{"compound": "LaAuAl4Ge2", "space_group": "R-3m", "system": "element: Au", "method": "r2SCAN, harmonic", "RMS displacement of Au along one axis at 298 K (r2SCAN) [Å]": 0.072}
{"compound": "LaAuGe", "space_group": "P6_3mc", "system": "element: Au", "method": "r2SCAN, harmonic", "RMS displacement of Au along one axis at 298 K (r2SCAN) [Å]": 0.096}
{"compound": "NaLa2AuO6", "space_group": "P2_1/c", "system": "element: Au", "method": "r2SCAN, harmonic", "RMS displacement of Au along one axis at 298 K (r2SCAN) [Å]": 0.059}
{"compound": "LiLaYAuO6", "space_group": "P2_1", "system": "element: Au", "method": "r2SCAN, harmonic", "RMS displacement of Au along one axis at 298 K (r2SCAN) [Å]": 0.059}